First-principles data

α-cristobalite SiO₂(101) surface with a single-silanol density of 4.9 nm⁻², reaction O-AlEt2* + OH → O-AlEt(OH)* + Et (ligand's substitution by a radical; following O-H* + AlEt3 → O-AlEt2* + C2H6; the grafted Al is bonded to one O and one OH of the surface), 1.63 nm² cell | RPBE//r2SCAN+rVV10 (remark: not checked against measurements; the surface has already gained unpaired spins) | E_a from the adsorbed state 0.16 eV